Task: estimate the HSE06 result for Al on Hf's site next to N on O's site in monoclinic HfO2 (P21/c) (charge +1, spin 1/2, on the O site with 3 Hf at a mean 2.08 Å, about C1 symmetry, nucleus: Hf with 7 O at 2.03 to 2.27 Å, 4.38 Å from the atom with the most spin) (remark: this charge is never the stable one; the isotropic part lacks core polarization).
Answer: Hf-177 isotropic HFCC 3.81 MHz and b(¹⁷⁷Hf) in A∥ = a + 2b 0.39 MHz